{"formula": "NaCuO", "sg": "P4/mmm", "xc": "DFT-PBE", "electron effective mass [m_0]": 0.57}
{"formula": "InAlN2", "sg": "R3m", "case": "on the lattice of InGaN2", "xc": "rev-vdW-DF2", "electron effective mass [m_0]": 0.08}
{"formula": "NbSe2Br2", "sg": "C2/m", "case": "+3.6% (001) biaxial strain, out-of-plane dimension fixed", "xc": "PBE+D3(BJ)", "electron effective mass [m_0]": 0.61}
{"formula": "AlPN2", "sg": "R3m", "xc": "DFT (LDA)", "remark": "doubtful", "electron effective mass [m_0]": 0.44}
{"formula": "Hf2ZrTiSe8", "sg": "P-42m", "xc": "PBE+U", "electron effective mass [m_0]": 0.17}
{"formula": "AlBN2", "sg": "P3m1", "xc": "DFT-PBEsol", "electron effective mass [m_0]": 0.49}
{"formula": "LuAgV4O12", "sg": "P-1", "case": "(001)-plane biaxial strain: -1%", "xc": "DFT-PBEsol", "remark": "doubtful", "electron effective mass [m_0]": 2.91}
{"formula": "SiP2O7 (silicon diphosphate)", "sg": "P6_3/m", "case": "(0001)-plane biaxial strain: -1%", "xc": "DFT-PBEsol", "electron effective mass [m_0]": 0.54}
{"formula": "ordered LiBr0.75Cl0.25", "sg": "Pm-3m", "xc": "DFT-r2SCAN", "electron effective mass [m_0]": 0.39}
{"formula": "Sc2InN3", "sg": "Immm", "case": "-3.6% strain along the [100] axis, no transverse cell relaxation", "xc": "DFT (LDA)", "electron effective mass [m_0]": 0.38}
{"formula": "Mo4S3Se4Te", "sg": "Cm", "case": "-1.6% uniaxial strain along [010]", "xc": "GFN1-xTB (tight binding)", "electron effective mass [m_0]": 0.82}
{"formula": "BaSrCaMgSi2O8", "sg": "P3m1", "case": "+3% strain along the [0001] axis, no transverse cell relaxation", "xc": "DFT-PBE", "electron effective mass [m_0]": 0.40}